Q: What does PBEsol give for a substitutional B impurity at the C site (B(C)) (site 2 of 3) in GeSi5C5Sn [P3] (site fraction 1/30)?
A: The substitution energy is 0.97 eV.

Task: estimate the r²SCAN+rVV10 result for a substitutional Mn impurity at the Mg site (Mn(Mg)) in MgTiFe4 [F-43m] (site fraction 1/4) (remark: doubtful: it includes the strain energy of another functional's geometry).
Answer: substitution energy -0.73 eV

Task: estimate the r²SCAN+rVV10 result for a substitutional Cd impurity at the Ag site (Cd(Ag)) in AgCuAsO4 [I-4] (site fraction 1/4).
Answer: substitution energy -1.46 eV

Q: What does GAM give for V substituting for Hf (next to 5 Hf, 4 Rh and 4 Zr) in Hf3ZrRh2 [P4mm] (1 in 12) (remark: doubtful: it includes the strain energy of another functional's geometry)?
A: The substitution energy is 0.89 eV.

Q: What does PBEsol give for a substitutional Nb impurity at the Ag site (Nb(Ag)) in orthorhombic silver aluminum oxide (site fraction 1/8) (remark: doubtful)?
A: The substitution energy is 0.31 eV.

Q: What does PET-OMat-S (machine-learned potential) give for a substitutional Hf impurity at the Y site (Hf(Y)) in tetragonal yttrium dicarbide (site fraction 1/8)?
A: The substitution energy is 1.08 eV.

Task: estimate the AM05 result for a substitutional Fe impurity at the Rh site (Fe(Rh)) in Hf2RuRh [Fm-3m] (site fraction 1/8) (remark: doubtful: it includes the strain energy of another functional's geometry).
Answer: substitution energy 0.97 eV

Task: estimate the r2SCAN result for a substitutional B impurity at the N site (B(N)) in SiN2 [Pa-3] (site fraction 1/16) (remark: doubtful: two programs disagree under PBEsol).
Answer: substitution energy 4.23 eV

Task: estimate the PBEsol result for a substitutional La impurity at the Ac site (La(Ac)) in K2AcBiSe4 [P2/m] (site fraction 1/4).
Answer: substitution energy -0.09 eV

Q: What does PBEsol give for a substitutional Sn impurity at the In site (Sn(In)) in MgHf4InC2 [P-6m2] (site fraction 1/4)?
A: The substitution energy is -0.48 eV.

Task: estimate the r2SCAN result for a substitutional Ba impurity at the Ti site (Ba(Ti)) in titania-II [Pbcn] (site fraction 1/16).
Answer: substitution energy 6.70 eV

Task: estimate the MACE-MPA-0 (machine-learned potential) result for a substitutional C impurity at the P site (C(P)) (site 1 of 4) in In2PAs [Cm] (site fraction 1/8).
Answer: substitution energy 2.81 eV

Task: estimate the BEEF-vdW result for a substitutional Ga impurity at the Ge site (Ga(Ge)) (5-fold site) in Ca2Ir4ZnGe3 [C222] (site fraction 1/9) (remark: doubtful: it includes the strain energy of another functional's geometry).
Answer: substitution energy 0.19 eV

Q: What does r²SCAN+SOC give for a substitutional N impurity at the C site (N(C)) in Mo2PtC [P-3m1] (site fraction 1/9) (remark: doubtful: it includes the strain energy of another functional's geometry)?
A: The substitution energy is -0.39 eV.

Q: What does r²SCAN+D3(BJ) give for Te substituting for Br in a sheet of Sc2O2ClBr (1 in 4) (remark: doubtful: it includes the strain energy of another functional's geometry)?
A: The substitution energy is 3.05 eV.

Q: What does PBEsol give for Sn substituting for Ir in Hf2ZrIrN [Cmcm] (1 in 6)?
A: The substitution energy is 1.43 eV.

Q: What does r²SCAN+SOC give for As substituting for Te in Pb4S2SeTe [P-1] (1 in 4) (remark: doubtful: it includes the strain energy of another functional's geometry)?
A: The substitution energy is 1.24 eV.

Task: estimate the r2SCAN result for a substitutional Ga impurity at the Pd site (Ga(Pd)) in BaPdCl4 [Pbcn] (site fraction 1/4).
Answer: substitution energy -0.51 eV

Q: What does r2SCAN give for a substitutional W impurity at the Ti site (W(Ti)) (site 1 of 2) in Ni3Ti-type TiPt3 (site fraction 1/8)?
A: The substitution energy is 2.96 eV.

Task: estimate the optPBE-vdW result for a substitutional Nb impurity at the Hf site (Nb(Hf)) in HfTi4C2N3 [I4mm] (site fraction 1/5) (remark: doubtful: it includes the strain energy of another functional's geometry).
Answer: substitution energy 1.29 eV

Task: estimate the r2SCAN result for a substitutional Ga impurity at the Cd site (Ga(Cd)) in Cd2Zn2SSe3 [Amm2] (site fraction 1/8).
Answer: substitution energy 1.23 eV

Task: estimate the BEEF-vdW result for a substitutional Sc impurity at the Hf site (Sc(Hf)) (10-fold site) in Hf3Te2 [I4/mmm] (site fraction 1/15).
Answer: substitution energy 0.17 eV

Task: estimate the PET-OMat-S (machine-learned potential) result for Zr substituting for Nb in NbAs2 [C2/m] (1 in 16).
Answer: substitution energy -0.58 eV

Task: estimate the r2SCAN result for a substitutional Pb impurity at the In site (Pb(In)) in La3RhPt2In3 [P31m] (site fraction 1/9).
Answer: substitution energy 0.10 eV